We ran vdW-DF-cx on Sc3Cu2Ga3 (Cmcm, no. 63) and found that its density of states within about 0.4 eV of the Fermi level is 0.659 states/eV per atom.
We ran GGA-PBEsol on CuAl4 (R-3m, no. 166) and found that its lowest optical phonon at the zone centre (negative if imaginary) is 92.65 cm⁻¹.
When ScIn2Ga2N5 (Cm, no. 8) is calculated with r2SCAN+SOC, the mean electron mass is 0.21 electron masses.
When TaNiSi (11-20) (R-3m, no. 166) (t_film = 5.8 Å) is calculated with HSE12s, the density of states within about 0.2 eV of the Fermi level is 0.508 states/eV per atom.
When a neutral Al interstitial in NbPd5Al (P4/mmm) (28-atom cell) is calculated with optB88-vdW, the density of states within about 0.4 eV of the Fermi level is 0.623 states/eV per atom.
When La7BiSb2N2 (I4/mmm) is calculated with PET-OMAD-S (machine-learned potential), the energy of formation is -1.07 eV per atom.
We ran GGA-PBEsol on SrPd2Sb (100) (Pnma, no. 62) (t_film = 3.9 Å) and found that its work function is 3.50 eV.
When Nb5Au (100) (Cmmm, no. 65) (t_film = 6.9 Å) is calculated with vdW-DF3-opt1, the density of states within about 0.2 eV of the Fermi level is 1.289 states/eV per atom.
When La3Ag2Zn (110) (P4/mmm, no. 123) (t_film = 7.9 Å) is calculated with WC (remark: doubtful: it includes the strain energy of another functional's geometry), the surface energy is 1.06 J/m².
When Sn at the Si position (next to 5 Si, 1 Ta and 4 W) in TaW2Mo2Si10 (I4/mmm, no. 139) (10% Sn doping) is calculated with optB88-vdW, the density of states within about 0.4 eV of the Fermi level is 0.226 states/eV per atom.
When Cd at the Zn position (site 1 of 3) in RhPd4Zn5 (P4/mmm, no. 123) (1 out of 20) is calculated with PET-OMat-S (machine-learned potential), the substitution energy is 0.61 eV.
We ran r²SCAN on IrCo4Al5 (110) (P4/mmm, no. 123) (t_film = 8.1 Å) and found that its surface energy is 2.37 J/m².
We ran LMBJ on SrHfO3 (Cmcm, no. 63) and found that its theoretical widest gap near the Fermi level is 5.665 eV and its theoretical gap between filled and empty levels is 5.665 eV. Experimentally, SrHfO3 (cubic perovskite, Pm-3m) has a band gap of 6.1 eV.
When a two-dimensional (2D) nanosheet of PbAt2 (R-3m, no. 166) (1L nanosheet) is calculated with r2SCAN+rVV10, the ionization potential is 6.11 eV.
When Sn2SiN4 (Imma, no. 74) is calculated with DD-RSH-CAM, the theoretical band gap is 2.39 eV.
When BiSeO3Cl (P212121, no. 19) is calculated with HSE06, the theoretical widest gap near the Fermi level is 4.870 eV and the theoretical gap between filled and empty levels is 4.870 eV.